First-principles data

CsCl-type ScZn by r2SCAN+D3(BJ)-ATM => density of states within about 0.4 eV of the Fermi level 0.742 states/eV per atom
cubic perovskite SrFeO3 in Pm-3m, Rh substituting for Fe, 25% Rh by PBEsol+SOC => density of states within about 0.4 eV of the Fermi level 0.367 states/eV per atom, net spin moment of the cell 11.2 μB, largest spin moment on one atom 2.686 μB, largest orbital moment on one atom, in size 0.024 μB
hexagonal BaRh₆Ge₄ in #187, neutral vacant Ge site (9-fold site), 33-atom cell by HSE06 => density of states within about 0.4 eV of the Fermi level 0.418 states/eV per atom
HfNb2N3 in P-6m2, C substituting for N (site 1 of 3), 1 in 24 by r²SCAN => density of states within about 0.4 eV of the Fermi level 0.280 states/eV per atom
tetragonal MgLaAgSi₂ in #119 by r2SCAN+SOC => density of states within about 0.4 eV of the Fermi level 0.365 states/eV per atom
monoclinic ordered Sr₄.₅Ca₀.₅Si₃ in #12, Ba atom occupying a Sr lattice site (4-fold site), 1 in 18 by GAM => density of states within about 0.4 eV of the Fermi level 0.665 states/eV per atom
tetragonal La₈PtPd₅ in #82, neutral vacant Pd site (site 1 of 2), 28-atom cell by PBEsol => density of states within about 0.4 eV of the Fermi level 1.016 states/eV per atom
tetragonal V₂IrCo₂ in #127 by LDA => density of states within about 0.4 eV of the Fermi level 1.023 states/eV per atom
orthorhombic MgMnHfSe₄ in #74, In atom occupying a Mn lattice site, 1 in 4 by PBEsol (remark: doubtful: the moment doesn't fit the electron count, so bands are partly filled on this k-mesh) => density of states within about 0.4 eV of the Fermi level 0.235 states/eV per atom, spin polarisation near the Fermi level 3.84 %, net spin moment of the cell 4.954 μB, largest spin moment on one atom 4.253 μB
C15 ZrCo₂ in #227, Y atom occupying a Zr lattice site, 1 in 8 by HISS => density of states within about 0.4 eV of the Fermi level 0.685 states/eV per atom
hexagonal CaIrO₃ in #182, Sb atom occupying an Ir lattice site, 1 in 6 by PBEsol => density of states within about 0.4 eV of the Fermi level 0.379 states/eV per atom
orthorhombic Ba₅In₂Sn in #69, Sb atom occupying a Sn lattice site, 1 in 4 by HSE06 => density of states within about 0.4 eV of the Fermi level 0.844 states/eV per atom
tetragonal V₂Pd₃ in #139 by r2SCAN+rVV10 => density of states within about 0.4 eV of the Fermi level 0.930 states/eV per atom
rhombohedral Hf₂V₃Rh in #166 by LAK => density of states within about 0.4 eV of the Fermi level 0.710 states/eV per atom
Cr2Ir3B5 in Imm2, neutral Ir-on-Cr antisite, 50-atom cell by LDA => density of states within about 0.4 eV of the Fermi level 0.498 states/eV per atom
orthorhombic Sr₂PdZn₃Ga₄ in #21, Pb atom occupying a Ga lattice site (site 2 of 3), 1 in 12 by PBEsol => density of states within about 0.4 eV of the Fermi level 0.427 states/eV per atom
rhombohedral SrNiCuZn in #160, Li atom occupying a Zn lattice site, 1 in 8 by HSE06 => density of states within about 0.4 eV of the Fermi level 0.376 states/eV per atom
Sc5HfAg4 in P4/mmm by PBEsol => density of states within about 0.4 eV of the Fermi level 1.080 states/eV per atom
rhombohedral YIn₃Ir₄O₁₄ in #166 by HSE06 => density of states within about 0.4 eV of the Fermi level 0.154 states/eV per atom, spin polarisation near the Fermi level -36.27 %, largest spin moment on one atom 0.968 μB
rhombohedral SrPt₄Ga₂Al in #166, Ca atom occupying a Sr lattice site, 1 in 4 by PBEsol => density of states within about 0.4 eV of the Fermi level 0.363 states/eV per atom
tetragonal Ca₂AuZn₄Si₃ in #115, neutral Au self-interstitial, 30-atom cell by HSE06 => density of states within about 0.4 eV of the Fermi level 0.180 states/eV per atom
Cu2Bi5O12 in C2/m by r²SCAN (remark: doubtful) => density of states within about 0.4 eV of the Fermi level 0.265 states/eV per atom
tetragonal WCr₄ in #87, neutral O in an interstitial position, 25-atom cell by LDA => density of states within about 0.4 eV of the Fermi level 0.918 states/eV per atom
Nb10Si7 in P-31m by r2SCAN+SOC => density of states within about 0.4 eV of the Fermi level 0.465 states/eV per atom